First-principles data

amorphous Ge46As11Se31S12 by r²SCAN (remark: a learned potential made the glass) -> static dielectric constant 19.1
a-Ge–S (20 at.% Ge and 80 at.% S) by r²SCAN with HSE06's shift (remark: a learned potential made the glass) -> n at 1550 nm 2.061
a-Zn<sub>0.68</sub>In<sub>0.17</sub>Si<sub>0.15</sub>O<sub>1.235</sub> by r²SCAN with HSE06's shift (remark: a learned potential made the glass) -> n at 633 nm 1.947
amorphous aluminum silicon oxynitride (Si/(Al+Si) = 0.35, N/(N+O) = 0.39) by r²SCAN+rVV10 (remark: a learned potential made the glass) -> gravimetric density 3.028 g/cm^3, elastic modulus (E) 176 GPa, average coordination number of the cations 4.25, average bond length 1.794 angstrom, energy of formation -2.33 eV/atom
a-Ge<sub>0.24</sub>As<sub>0.39</sub>Te<sub>0.19</sub>Se<sub>0.18</sub> by r²SCAN with HSE06's shift (remark: a learned potential made the glass; this method failed a lab check: Tauc gap, between like materials) -> theoretical optical gap E<sub>opt</sub> from Tauc extrapolation 0.710 eV
amorphous Si54P27Ti19 oxide by r²SCAN with HSE06's shift (remark: a learned potential made the glass) -> theoretical optical gap E<sub>opt</sub> from Tauc extrapolation 4.18 eV, n at 633 nm 1.623
a-Si<sub>0.3</sub>Se<sub>0.32</sub>S<sub>0.38</sub> by r²SCAN with HSE06's shift (remark: a learned potential made the glass) -> n at 1550 nm 1.964
a-Si<sub>0.44</sub>Ca<sub>0.4</sub>Al<sub>0.16</sub>O<sub>1.52</sub> by r²SCAN+rVV10 (remark: a learned potential made the glass) -> gravimetric density 2.762 g/cm^3, elastic modulus (E) 68.9 GPa, average coordination number of the cations 4.87, average bond length 2.038 angstrom, energy of formation -3.21 eV/atom
a-Ta<sub>0.47</sub>Lu<sub>0.27</sub>Hf<sub>0.26</sub>O<sub>2.1</sub> by r²SCAN (remark: a learned potential made the glass) -> static dielectric constant 18.0
amorphous strontium silicon oxynitride (Si/(Sr+Si) = 0.43, N/(N+O) = 0.25) by HSE (remark: a learned potential made the glass) -> theoretical energy gap including band tails 3.58 eV
amorphous boron silicon oxynitride (Si/(B+Si) = 0.4, N/(N+O) = 0.15) by r²SCAN (remark: a learned potential made the glass) -> static dielectric constant 4.01
amorphous aluminum silicon boron oxynitride (Si/(Al+Si+B) = 0.28, B/(Al+Si+B) = 0.18, N/(N+O) = 0.19) by r²SCAN with HSE06's shift (remark: a learned potential made the glass) -> theoretical optical gap E<sub>opt</sub> from Tauc extrapolation 5.62 eV, n at 633 nm 1.676